Computed values

[optB88-vdW] monoclinic NaTlCdTe2 (space group C2/m): heat of formation = -0.56 eV atom⁻¹